{"formula": "PCl3/TiN(100) adsorption system with a bare substrate", "case": "coverage 0.86 per nm², reacted: split into PCl2 (on Ti) and Cl (on Ti), 1 P-Cl bond opened", "xc": "r2SCAN+rVV10", "shortest bond from adsorbate Cl to surface Ti [Å]": 2.35, "shortest bond from adsorbate P to surface Ti [Å]": 2.63}
{"formula": "SiMeCl3 adsorbed on bare C54-TiSi2(001)", "case": "coverage 0.64 per nm², intact", "xc": "r2SCAN+rVV10", "remark": "the thin slab distorts; the surface is metastable, as it has a lower form; at best metastable, as a reacted form is lower in r2SCAN+rVV10", "shortest bond from adsorbate Cl to surface Ti [Å]": 2.79, "largest change in Si-Cl bond length on adsorption [Å]": 0.039, "largest change in Si-C bond length on adsorption [Å]": -0.006, "largest change in C-H bond length on adsorption [Å]": 0.002}
{"formula": "SiCl2 on an initially clean TiO2(101) surface, anatase polymorph", "case": "coverage 0.86 per nm², intact", "xc": "r2SCAN+rVV10", "remark": "the gap nearly closes, so it's sensitive to the cell and method", "shortest bond from adsorbate Cl to surface Ti [Å]": 2.90, "shortest bond from adsorbate Si to surface O [Å]": 1.64, "largest change in Si-Cl bond length on adsorption [Å]": -0.044}
{"formula": "cyclo[CH(SiCl2)CHCHCHCH] adsorbed on Si-terminated TiSi(210) (axes b < c < a)", "xc": "rev-vdW-DF2", "shortest bond from adsorbate Cl to surface Ti [Å]": 2.59, "shortest bond from adsorbate Si to surface Ti [Å]": 2.45, "longest Cl-Si bond length within the adsorbate [Å]": 2.30, "Si-C bond length within the adsorbate [Å]": 1.97, "longest C-C bond length within the adsorbate [Å]": 1.48}
{"formula": "Cl* on Si/Ti-terminated Ti5Si3(0001)", "xc": "rev-vdW-DF2", "remark": "the program warned about an electronic state", "shortest bond from adsorbate Cl to surface Ti [Å]": 2.50}
{"formula": "(CH3)3SiCl adsorbed on bare Ti(0001)", "case": "coverage 0.84 per nm², intact", "xc": "r2SCAN+rVV10", "remark": "the slab's magnetism is unchecked; the slab's magnetism is probably much exaggerated; at best metastable, as a reacted form is lower in r2SCAN+rVV10", "shortest bond from adsorbate Cl to surface Ti [Å]": 2.72, "largest change in Si-Cl bond length on adsorption [Å]": 0.106, "largest change in Si-C bond length on adsorption [Å]": -0.011}